DFT results

Ga dangling bond (backed by three N) with Si in place of the Ga near the interface of Al2O3 on Al0.25Ga0.75N(0001), 0.8 Å deep in Al₀.₂₅Ga₀.₇₅N, interface 1, Ga-face (0001) Al₀.₂₅Ga₀.₇₅N/Al₂O₃
functional: TASK
remark: one site in one model; shallow levels aren't counted; the defect moves or rebonds away from this site; its depth differs with its charge
most stable defect charge state with the Fermi energy at the valence-band maximum of Al₀.₂₅Ga₀.₇₅N: 2 e
stable charge q at the Al₀.₂₅Ga₀.₇₅N conduction-band edge Fermi level position: 0.00 e